Pd-Cu-Au compound Pd$_2$CuAu$_6$ (C2/m) by r²SCAN -> Pd-4d N(E$_F$) per eV per Pd atom 0.36, Cu-3d N(E$_F$) per eV per Cu atom 0.085, Au-5d N(E$_F$) per eV per Au atom 0.079
thallium barium manganese chloride (Tl$_2$BaMnCl$_6$) (P2$_1$/c) by r²SCAN+U+rVV10 -> average Bader charge of Tl 0.75 e, average Bader charge of Ba 1.60 e, average Bader charge of Mn 1.47 e, average Bader charge of Cl -0.76 e
lanthanum cobalt silicide (La$_2$Co$_3$Si$_5$) (Ibam) by r²SCAN -> net magnetization 0.00 μ_B/atom
LiAc4PtO8 (Cmmm) by r²SCAN -> platinum 5d occupation number per atom 7.9, VBM-referenced center of mass of the occupied Pt 5d partial DOS -2.89 eV, actinium 6d occupation number per atom 1.1, VBM-referenced center of mass of the occupied Ac 6d partial DOS -2.14 eV, actinium 5f occupation number per atom 0.4, VBM-referenced center of mass of the occupied Ac 5f partial DOS -1.56 eV
La$_8$GeBi$_3$Te$_4$ (R$\bar{3}$m) by r²SCAN+rVV10 -> electric field gradient V$_{zz}$ at Ge 0.93 ×10²¹ V/m², η of the EFG at Ge 0.00, Ge NQCC (absolute value) 4.42 MHz, position of the highest-frequency peak in the germanium NQR spectrum 0.737 MHz, electric field gradient V$_{zz}$ at Bi 4.32 ×10²¹ V/m², η of the EFG at Bi 0.51
Ca-Rh-Pt-Sn compound Ca$_2$RhPtSn$_4$ (Amm2) by r²SCAN -> tin 5p occupation number per atom 2.9, normalized first moment of the occupied Sn 5p projected density of states about E$_F$ -3.22 eV
silver (Ag) (P6/mmm) by r²SCAN -> E$_f$ 0.07 eV/atom
europium osmium oxide (Eu$_3$OsO$_7$) (Cmcm) by r²SCAN -> Eu-5d N(E$_F$) per eV per Eu atom 0.037, Eu-4f N(E$_F$) per eV per Eu atom 1.76, Os-5d N(E$_F$) per eV per Os atom 0.63, O-2p N(E$_F$) per eV per O atom 0.17